Within PBEsol against the same mixture relaxed again, Zr2MoAl3 [P6_3/mmc, No. 194] (compare: mixture) is found to have an energy in PBEsol above the mixture of its competing phases of 59 meV per atom. BaNiGeO [P4/nmm, No. 129] (compare: mixture) was studied in PBEsol against the same mixture relaxed again, where its energy in PBEsol above the mixture of its competing phases equals 64 meV per atom. Within PBEsol against the same mixture relaxed again, ordered K0.5Li0.5Pt2Al4 [R-3m, No. 166] (compare: mixture) is found to have an energy in PBEsol above the mixture of its competing phases of 53 meV per atom. Sc6Rh8Hg3 [P4/mmm, No. 123] (compare: mixture) was studied in PBEsol against the same mixture relaxed again, where its energy in PBEsol above the mixture of its competing phases equals 44 meV per atom.